{"compound": "chlorine substituting for oxygen in amorphous indium gallium zinc oxide (In:Ga:Zn = 1:1:4)", "system": "charge +1, as a chloride ion, with Cl bonded to Zn at 2.36 Å, Zn at 2.44 Å, Zn at 2.62 Å, Zn at 2.62 Å", "method": "r2SCAN", "remark": "a learned potential made the glass", "highest harmonic wavenumber of the defect's atoms, with the host held [cm-1]": 242, "Bader charge of that Cl [e]": -0.67}
{"compound": "Si(100)-(2×1), with one H on each dimer atom", "system": "reaction PH2(tBu) → PH(tBu)* + H* (opening one of the surface's Si-Si bonds; PH2(tBu) = (tert-butyl)phosphine), 1.18 nm² cell", "method": "r²SCAN+rVV10", "length of the new P-Si bond in the product [Å]": 2.28, "length of the new H-Si bond in the product [Å]": 1.49}
{"compound": "adsorbate-free (111) surface of CoSi₂ with Si/Co/Si as its top three atomic layers", "system": "surface Si atom (bonded to 3 Co and 3 Si, and to Cl of the adsorbate; level with the adsorbate-free surface's top heavy atom) beside intact adsorbed AlMe2Cl, coverage 0.91 per nm²", "method": "r²SCAN ΔSCF on r²SCAN+rVV10 geometries", "remark": "its lab check passed, but had no case like this; at best metastable, as a reacted form is lower", "core-level Si 2p3/2 binding energy (from the Fermi level, calibrated to one measured line) [eV]": 99.62, "core-level Si 2p3/2 binding-energy shift (relative to the substrate's own line) [eV]": 0.23, "initial-state part of the Si 2p3/2 shift (relative to the substrate's own line) [eV]": 0.28, "final-state (screening) part of the Si 2p3/2 shift (relative to the substrate's own line) [eV]": -0.05}
{"compound": "native copper oxide modeled as Cu₂O(100) with 5.6 bridging OH nm⁻²", "system": "reaction OH* + EtOH → OEt* + H2O (EtOH = ethanol), 1.43 nm² cell", "method": "optB88-vdW//r²SCAN+rVV10", "remark": "not checked against measurements", "reaction energy (from the separated reactants to the adsorbed products) [eV]": -0.62, "reaction energy (from the separated reactants to the separated products) [eV]": -0.21, "desorption energy of the gaseous product [eV]": 0.42}